Calculated properties

| Compound | Case | Method | Remark | Standard deviation of the whole ESR pattern from In, Ga and H hyperfine splittings [mT] | Standard deviation of the whole ESR pattern from In, Ga and H hyperfine splittings (without the nucleus that adds most) [mT] | Participation ratio of the spin (as a share of a cell of about 170 atoms) |
|---|---|---|---|---|---|---|
| amorphous InGaZnO4 of low density (5.53 g/cm³) | O vacancy (charge +1; the missing O was bonded to 1 In, 1 Ga and 1 Zn; nearest metals Ga at 1.7 Å, Zn at 1.9 Å, In at 2.3 Å, Ga at 2.8 Å and Ga at 3.3 Å) | LAK on r2SCAN geometries | not checked against measurements; a learned potential made the glass; this form is never the stable one in HSE06 | 67.2 | 14.2 | 0.047 |